Crystal  Space group  Method  Estimated energy separation from the Ce³⁺ 5d state to the conduction band minimum [eV]
Ca$_3$Si$_2$P$_2$N$_8$  P$\bar{4}$  PBEsol, at the ground state's structure  1.35
YSF (yttrium sulfide fluoride)  P2$_1$3  PBEsol, at the ground state's structure  0.90